LaTiIr2Ga (I-4m2), (100) surface, 8.1 Å film
functional: r²SCAN
mean density of states in a window of roughly ±0.2 eV centred on E$_F$: 0.862 states/eV per atom

As$_2$NiY$_2$ (P6$_3$/mmc, No. 194)
functional: PBEsol
compression modulus: 103 GPa

Zr2PtSi2 (Immm), (100) surface, 7.6 Å film
functional: r²SCAN+SOC
work function φ: 4.14 eV

NbSbTa$_2$ (P4$_2$/mmc, No. 131), substitutional molybdenum on the niobium site, site fraction 1/8
functional: HSE06
remark: doubtful: it includes the strain energy of another functional's geometry
energy of substitution: 0.38 eV

Ag$_3$Mg$_2$O$_6$Pt, (010)-oriented film, approximately 14 Å in thickness, {11-20}-oriented in the parent hexagonal frame, calcium in place of the outermost magnesium
functional: HSE06
mean density of states in a window of roughly ±0.2 eV centred on E$_F$: 0.351 states/eV per atom

PdPtSb$_2$ (P-3m1, No. 164), (10-10) slab, d$_{slab}$ = 10.7 Å
functional: r²SCAN
surface energy per unit area: 0.70 J m-2

MgCd2ZnO4 (Cm), In substituting for Mg (site 1 of 2), 1 in 4
functional: PBEsol
remark: doubtful: it relaxed to a cell whose proportions differ from the given one's by over 8%
calculated largest energy gap near the Fermi level: 0.203 eV
calculated energy of the lowest unoccupied state relative to the highest occupied state: 0.000 eV

AuPd$_2$Zr$_2$ (Cmcm, No. 63), (001) slab, d$_{slab}$ = 4.9 Å
functional: PBEsol
mean density of states in a window of roughly ±0.2 eV centred on E$_F$: 0.822 states/eV per atom

chalcopyrite CuInS$_2$ (I-42d, No. 122), substitutional bismuth on the indium site, site fraction 1/8
functional: r²SCAN+rVV10
energy of substitution: 1.77 eV

W2C (Pbcn)
functional: r²SCAN+rVV10+SOC
mean density of states in a window of roughly ±0.4 eV centred on E$_F$: 0.465 states/eV per atom

NV (I4$_1$md, No. 109), (110) slab, d$_{slab}$ = 6.6 Å
functional: HSE06
E$_{vac}$ − E$_{VBM}$: 3.44 eV

Ba$_2$O$_6$SeSr (Fm-3m, No. 225), substitutional arsenic on the oxygen site, site fraction 1/24
functional: PBEsol
total spin moment m$_s$ of the cell: 1 μB
maximum local spin moment: 0.294 μB